reactant complex of the gas-phase ligand exchange NiCp(NO) + Al(CH3)3 → Ni(CH3)(NO) + Al(CH3)2Cp, spin-zero state by ωB97X-D3(BJ) (remark: spin-contaminated) → Ni-C distance (bond that the reaction breaks) 2.13 Å, Ni-C Mayer bond order (bond that the reaction breaks) 1.84, Al-C distance (bond that the reaction breaks) 1.96 Å, Al-C Mayer bond order (bond that the reaction breaks) 1.07, Ni-C distance (bond that the reaction forms) 3.54 Å, Ni-C Mayer bond order (bond that the reaction forms) 0.00
gas-phase protolysis NiCp2 + CH3SH → Ni(CH3S)Cp + CpH by ωB97X-D3(BJ) → Ni-C distance (reacting bond in the first reactant) 2.19 Å, Ni-C Mayer bond order (reacting bond in the first reactant) 1.87, Hirshfeld charge on the Ni in the first reactant 0.23 e, H-S distance (reacting bond in the second reactant) 1.34 Å, H-S Mayer bond order (reacting bond in the second reactant) 0.98
an intermediate of the gas-phase ligand exchange Ni(CH2CHCH2)Cp + Al(C2H5)3 → Ni(C2H5)Cp + Al(CH2CHCH2)(C2H5)2, singlet, with both the old and the new bonds by ωB97X-D3(BJ) → Ni-C distance (bond that the reaction breaks) 2.04 Å, Ni-C Mayer bond order (bond that the reaction breaks) 1.15, Al-C distance (bond that the reaction breaks) 2.33 Å, Al-C Mayer bond order (bond that the reaction breaks) 0.27, Ni-C distance (bond that the reaction forms) 1.99 Å, Ni-C Mayer bond order (bond that the reaction forms) 0.77